DFT results

Within r²SCAN, NdNi₂Si₂ in I4/mmm is found to have a shear modulus of 75 GPa and an E of 191 GPa.

Within HSE, InS₄Sb in P2/m is found to have a computed lowest direct bandgap of 1.48 eV.

Interstitial H in LaGd5Al6O18 in P321 was studied in r²SCAN (remark: may include the filling of a band), where its H–host binding energy for a single guest atom equals -3.40 eV.

CrMo₇O₄₈Ta₁₆ in Cm was studied in r2SCAN+U, where its compression modulus equals 177 GPa.

Within r²SCAN, an AgBaCdF₃S₃Sr₂(116) slab in P4̄m2 is found to have a surface formation energy of 0.61 J m-2.

Within r²SCAN, Cu₅Sb₂Sn₄ in P3̄m1 is found to have a theoretical density of 7.91 g cm⁻³, an energy relative to the most stable decomposition products of 53 meV/atom, an E_coh of 3.37 eV atom⁻¹ and a density of states at the Fermi level of 0.39 per eV per atom.

Mg3WN4 in I-42m was studied in G0W0@r2SCAN, before the exciton, where its computed G₀W₀ quasiparticle gap (excitonic effects neglected) equals 4.66 eV.

The (320) surface of Hf2V2Si3 in P21/c was studied in r²SCAN, where its surface formation energy equals 2.37 J m-2.

As₂CdMgSe₂Sr₃ in P6₃mc was studied in r2SCAN+rVV10, where its shear modulus equals 33 GPa and its E equals 81 GPa.

Ca₄SiTe₂ in Pnma was studied in HSE, where its computed lowest direct bandgap equals 0.77 eV and its computed E_g^SOC equals 0.70 eV.

Within GGA-PBEsol, Ba4SrNiBi2 in Pbam is found to have a net spin moment of 0.00 μB/atom.

LaAc2GaN3 in P21 was studied in r²SCAN, where its compression modulus equals 100 GPa.

Within r²SCAN, LaSiZr₂ in P4₂/n (remark: the magnetic order is undecided) is found to have a net spin moment of 0.08 μB/atom.

a Rh₂TeZn(110) slab in I4/mmm was studied in r²SCAN, where its work function φ equals 4.11 eV.

Within GGA-PBEsol, Ba₂Cu₄Os₂P₅ in I4/mmm is found to have a ΔE_f of -0.53 eV atom⁻¹.

Within HSE, AlIrW in F4̄3m is found to have a computed energy band gap of 0.00 eV.

Within r²SCAN, an OTi₆(21̄1̄2) slab in P3̄1c is found to have a work function φ of 3.99 eV.

Al₂As₃BeCuGeS₂ in C222 was studied in r²SCAN, where its compression modulus equals 81 GPa.

Rb3CoSe3 in Cmce was studied in r2SCAN+rVV10, where its maximum local moment m_max equals 2.54 μ_B, its magnetization equals 0.00 T and its E(lowest non-FM order) − E(FM) equals -11 meV per magnetic atom.

a CaHg₂Pd₉(114) slab in I4/mmm was studied in r²SCAN, where its surface formation energy equals 1.26 J m-2.

KNO₂Zr₂ in P6₃mc was studied in GGA-PBEsol, where its average volume per atom equals 13.2 Å3/atom.

Within r²SCAN, a CuInS₄Sn(110) slab in Imma (remark: may be polar) is found to have a surface formation energy of 0.51 J m-2.

The Hᵢ defect in AlInO₃ in Pnma was studied in a hydrogen-like model (on r2SCAN's band mass) (remark: a hydrogen-like estimate), where its donor energy level below the bottom of the conduction band equals 0.06 eV and its distance of the deepest charge transition level from the closer band edge equals 0.06 eV.

ordered In₀.₅Al₀.₅S in C2/c (carriers: holes) was studied in HSE06 with spin-orbit coupling where it matters, at 300 K, where its HSE06 hole DOS mass equals 1.76 m_0.